Formula; Symmetry; Case; Method; Remark; Result
zircon (ZrSiO4); -; Zr on the Si site (ZrSi); r2SCAN with HSE06 band edges; -; "number of unpaired electrons in the +3 charge state 1; number of unpaired electrons in the +2 charge state 0.00; number of unpaired electrons in the 0 charge state 0.00"
CdCN2; R-3m; N vacancy (VN); r2SCAN with HSE06 band edges; -; "number of unpaired electrons in the +1 charge state 0.00; number of unpaired electrons in the 0 charge state 1"
SiO2; C222_1; B substitutional on Si (BSi); r2SCAN with HSE06 band edges; further charges may be stable; "number of unpaired electrons in the 0 charge state 1; number of unpaired electrons in the -1 charge state 0.00"
Ca2Ge7O16; P-4b2; native Ca interstitial (Ca_i); r2SCAN with HSE06 band edges; further charges may be stable; "number of unpaired electrons in the +2 charge state 0.00; number of unpaired electrons in the +1 charge state 1"